* Cr5B3(112)/Bi2O2S(110) interface: r²SCAN+rVV10 (remark: this method failed a lab check: work of separation) work of interfacial separation 2.84 J m⁻²
* I4/m Ba2CaWO6(112) on F-43m GaAs(110): r²SCAN+rVV10 with HSE06 band edges hole barrier from Ba2CaWO6 into GaAs -3.01 eV, electron barrier from GaAs into Ba2CaWO6 -0.0671 eV
* NaF(100)/RuSi(100) interface: r²SCAN+rVV10 work of interfacial separation 0.751 J m⁻², minimum interfacial distance 2.34 Å, dipole-induced potential shift at the interface -1.44 eV
* CdS(0001)–TiN interface: DFT (r2SCAN) specific interface energy γi 0.489 J m⁻²
* Fm-3m YH2(111) on P42/nmc HfO2(101): r²SCAN+rVV10 (remark: this method failed a lab check: work of separation) work of interfacial separation 2.05 J m⁻²
* Pmmm KAuO2(010) on P-4m2 CdZnTe2(112) [zincblende (110)]: r²SCAN+rVV10 work of interfacial separation 0.295 J m⁻², minimum interfacial distance 2.34 Å, dipole-induced potential shift at the interface -1.43 eV
* Pm-3n V3Si(111) on P-3m1 TiTe2(0001): r²SCAN+rVV10 work of interfacial separation 2.29 J m⁻², minimum interfacial distance 2.61 Å, contact potential difference V_CPD -1.12 eV
* CaF2(110) on Bi2Te2Se(0001), fit 2: r²SCAN+rVV10 with HSE06 band edges hole barrier from CaF2 into Bi2Te2Se -3.32 eV, electron barrier from Bi2Te2Se into CaF2 5.87 eV
* KNbO3/K0.5Na0.5Ta0.75Nb0.25O3 heterostructure on a (001) K0.5Na0.5Ta0.75Nb0.25O3 substrate: a dielectric-dependent hybrid with spin–orbit coupling hole barrier from KNbO3 into K0.5Na0.5Ta0.75Nb0.25O3 0.137 eV, calculated Eg(KNbO3) 2.96 eV, calculated Eg(K0.5Na0.5Ta0.75Nb0.25O3) 3.63 eV
* monolayer Bi2Se3 on ZrSiSe: r²SCAN+rVV10 unrelaxed work of adhesion 0.302 J m⁻², out-of-plane spacing between the 2D layer and the electrode 3.08 Å, WF of the contact 4.93 eV, vacuum-level shift ΔE_vac upon sheet adsorption 0.0616 eV
* BeTe(110) on CuGaSe2(110): r²SCAN+rVV10 with HSE06 band edges hole barrier from BeTe into CuGaSe2 0.197 eV, electron barrier from CuGaSe2 into BeTe 1.22 eV
* Fm-3m Cu(111) on Pnma Ca3SiO(100): r²SCAN+rVV10 minimum interfacial distance 2.55 Å, dipole-induced potential shift at the interface 2.60 eV
* Fm-3m HfC(100) on Fd-3m HfW2(100): r²SCAN+rVV10 work of interfacial separation 3.90 J m⁻², minimum interfacial distance 2.01 Å, contact potential difference V_CPD 0.0728 eV
* 1L-MoSi2N4 contacted by Ta(100): r²SCAN+rVV10 with HSE06 band edges (remark: the sheet didn't stay whole; this method failed a lab check: a barrier's change between two contacts, against spectra) n-type SBH -0.0242 eV, p-type SBH 2.40 eV
* FeAl3Si2(001)/CdZnTe2(112) [zincblende (110)] interface, fit 4: r²SCAN+rVV10 minimum interfacial distance 2.37 Å, dipole-induced potential shift at the interface 0.286 eV
* cubic NbN(100)/cubic CuI(110) interface: r²SCAN+rVV10 (remark: this method failed a lab check: work of separation) work of interfacial separation 0.612 J m⁻²
* PtSn2(110)/tetragonal HfO2(100) interface: r²SCAN+rVV10 (remark: this method failed a lab check: work of separation) work of interfacial separation 0.880 J m⁻²
* Fm-3m Au(110) on C2/m Sc2Si2O7(010): r²SCAN+rVV10 minimum interfacial distance 2.34 Å, dipole-induced potential shift at the interface 1.14 eV
* Hf2Si(211)/Ru(0001) interface, fit 2: r²SCAN+rVV10 work of interfacial separation 4.80 J m⁻², minimum interfacial distance 2.34 Å, contact potential difference V_CPD -0.869 eV
* ZnTe(110)/CuInO2(01-12) interface: r²SCAN+rVV10 work of interfacial separation 0.859 J m⁻², minimum interfacial distance 2.04 Å, dipole-induced potential shift at the interface 0.528 eV
* Sr4OS3 in Pmn21: DFT (r2SCAN) formation energy per atom -2.40 eV/atom
* Cmce CoGe2(201) on Im-3m Mo(110): r²SCAN+rVV10 work of interfacial separation 4.02 J m⁻², minimum interfacial distance 2.47 Å, contact potential difference V_CPD 0.150 eV
* AlP(110)/CaSO4(001) interface: r²SCAN+rVV10 work of interfacial separation 0.233 J m⁻², minimum interfacial distance 1.95 Å, dipole-induced potential shift at the interface 1.32 eV
* IrGe(101)/Mg(0001) interface: r²SCAN+rVV10 work of interfacial separation 2.54 J m⁻², minimum interfacial distance 2.59 Å, contact potential difference V_CPD 1.12 eV